1. SrSc2Se4 (space group Cmcm): r2SCAN+rVV10 per-atom electron population of the occupied Sc(3d) states 1.6, per-atom electron population of the occupied Se(4p) states 4.9, VBM-referenced center of mass of the occupied Se 4p partial DOS -2.31 eV
2. Sr2GaSnN (space group P2_1/m): r2SCAN+rVV10 reflectance dip wavelength 620 nm, reflectance R(λ_dip) 36 %
3. PuP2O7 (space group Pa-3): r²SCAN absolute value of the spin moment μS at the Pu site (SOC included) 3.37 μ_B, net spin magnetic moment including spin–orbit interaction 3.83 μB per formula unit
4. CuBe2GaSe4 (space group I-42m): r²SCAN bulk modulus K 75 GPa
5. Ag2HgCl6 (space group P2_1/c): r2SCAN+rVV10 absolute value of the spin moment μS at the Ag site (SOC included) 0.19 μ_B
6. CaSO4 (space group I41/a): r²SCAN hole effective mass in the ab plane 5.7 m_0, c-axis hole effective mass 6.4 m_0
7. C4H16N10O6S (space group P-1): HSE06 calculated Eg 5.2 eV
8. Ti3MnCu2Al3 (space group P-62m): r²SCAN bare plasma frequency ωpl 2.95 eV, root mean square (RMS) electron velocity on the Fermi surface 2.73 ×10⁵ m/s, figure of merit ρ0λ 17.2 ×10⁻¹⁶ Ω m², ωp,min 2.50 eV, maximum plasma frequency 3.70 eV, figure of merit ρλ along the optimal transport axis 12.2 ×10⁻¹⁶ Ω m²